Computed values

## PdSe in P4_2/m, biaxial ε∥ = +3%, (001) plane
PBE results
remark: doubtful
DOS near EF (about ±0.4 eV): 0.280 states/eV per atom

## NbTaO5 in Pmn2_1, biaxial ε∥ = -3%, (001) plane
PBEsol results
effective mass of electrons: 0.43 m_0